First-principles data

one incorporated water molecule, molecular or as an OH pair, in amorphous In-Zn-O with atomic ratio In:Zn = 2:1, Fermi energy at the CB minimum, versus gaseous H2O | HSE06 (relaxed in HSE06) (remark: a learned potential made the glass; not checked against measurements, and a related check on crystals missed; without dispersion) | standard deviation over sites beside voids of the formation energy (charge 0, as two hydroxyls): 0.52 eV | standard deviation over sites beside voids of the formation energy (charge 0, as a whole molecule): 0.31 eV
interstitial molecular O2 in amorphous In-Ga-Zn-O with In:Ga:Zn of 1:1:2, EF at the CBM, relative to O2 gas | HSE06 (relaxed in HSE06) (remark: a learned potential made the glass; not checked against measurements, and a related check on crystals missed; without dispersion) | standard deviation over sites beside voids of the formation energy (charge -1): 0.49 eV